DFT results

Q: What does HSE06 give for CaMnO<sub>2</sub> (Pmmm, no. 47) (3 + 3 superlattice)?
A: The computed bandgap energy is 2.78 eV.

Task: estimate the Stillinger-Weber (force field) result for Cd<sub>2</sub>HgS<sub>4</sub>Zn (Pm, no. 6) (1 + 1 superlattice).
Answer: K<sub>0</sub> 66 GPa